Simulation summary

- pristine tungsten (110) substrate, surface W atom (bonded to 10 W, and to W of the adsorbate; level with the adsorbate-free surface's top heavy atom; one of 2 alike) beside reacted WOCl4 (split into ClOW (on W) and 3 × Cl (on W)), surface coverage 0.88 nm⁻²: r2SCAN ΔSCF on r2SCAN+rVV10 geometries (remark: its lab check passed, but had no case like this; other products may be lower) W 4f7/2 core-level binding energy relative to E_F (calibrated against one experimental peak) 31.00 eV, W 4f7/2 core-level shift with respect to the substrate line -0.39 eV, W 4f7/2 CLS in the initial-state approximation, relative to the substrate peak -0.36 eV, final-state term of ΔE_B(W 4f7/2) relative to the substrate peak -0.03 eV